Calculations on the band of the antisymmetric Hf-Cl stretch of Cl bonded to Hf (mixed with the skeletal bend at Hf bonded to two Cl and three O; 2 modes per cell) at the reacting site after the step O-HfCl3* + iPrOH → O-HfCl2(OiPr)* + HCl (earlier: HfCl4 binds at O-H and loses Cl as HCl) on OH-terminated α-cristobalite SiO2(101) with 4.9 single Si-OH groups per nm² (1.6 nm² supercell) with rev-vdW-DF2 (remark: the product may have lower forms) yield a ⟨d⟩ of the stretching bonds of 2.400 Å.